Al$_3$Sc in Pm-3m, randomly placed Zr atoms on Sc sites, concentration 48% on the scandium sublattice, 12.0 per 100 sites overall / DFT (PBEsol) / root-mean-square displacement of the atoms from their lattice sites: 0.01 Å / largest principal strain against the perfect crystal at equal volume (in any cell, uncertain by up to 2 points): 0.2 %
Ru in P6$_3$/mmc, randomly placed Zr atoms on Ru sites, concentration of 12.0 per 100 host sites / DFT (PBEsol) / root-mean-square displacement of the atoms from their lattice sites: 0.10 Å / largest principal strain against the perfect crystal at equal volume (in any cell, uncertain by up to 2 points): 0.6 %